Simulation summary

a-InGaZnO4 (low density, 5.24 g/cc), O atom (bonded to 2 In and 2 Zn; 3.70 Å from the defect) at an O vacancy holding two H (charge +2; as one H on metal and a hydroxyl; the missing O was bonded to 2 In and 2 Zn; nearest metals In at 2.0 Å, In at 2.2 Å, Zn at 2.2 Å, Zn at 2.3 Å and Ga at 3.4 Å) by HSE06 on r²SCAN geometries (remark: such values missed their lab check; a learned potential made the glass) -> ¹⁷O QCC (C_Q) 2.71 MHz
H_i near the SiO2/4H-SiC(1-100) interface, 2.0 Å into the 4H-SiC from interface 1, bonded to 1 C + 1 Si at charge +1, bonded to 1 C at charge -1 by DFT-HSE06 (remark: one site in one model; a metastable level; this method missed its lab check; includes rebonding) -> Franck–Condon level for 0 → -1 above the valence band top of 4H-SiC 3.67 eV, Franck-Condon shift in the final state of the 0 → -1 charge transition 2.12 eV, Franck–Condon level for -1 → 0 above the valence band top of 4H-SiC 0.20 eV, Franck-Condon shift in the final state of the -1 → 0 charge transition 1.35 eV, ΔQ = (Σ mi ΔR_i²)^½ between charge states 0 and -1 7.6 amu^½ Å